According to r²SCAN, tetragonal Be3ZnTe4 (102) (#121) has an ionization potential (IP) of 5.52 eV.
At the r²SCAN level, cubic SnZnMg (#216) shows an enthalpy of formation of -0.12 eV/atom.
At the r²SCAN level, monoclinic Ni5B2 (#15) shows a B0 of 249 GPa.
At the r²SCAN level, tetragonal Al4Co5Mn (#123) shows a shear modulus of elasticity of 123 GPa and a modulus of elasticity of 301 GPa.
At the GGA-PBEsol level, rhombohedral V2Ti2C3 (#166) shows an enthalpy of formation of -0.74 eV/atom.
According to r²SCAN, Ca2Ni7 (R-3m) (remark: the magnetic order is undecided) has a maximum atomic magnetic moment μ_max of 0.61 μB, a spontaneous magnetization of 0.28 T, a magnitude of the spin polarisation P at the Fermi energy of 56 % and a min(E_non-FM) − EFM of 4 meV per magnetic atom.
At the r²SCAN level, rhombohedral ZnCo4Si3 (#146) shows a volume per atom of 11.0 Å³/atom.
At the r²SCAN level, FeB-type ZrGe shows a shear modulus of elasticity of 75 GPa and a modulus of elasticity of 190 GPa.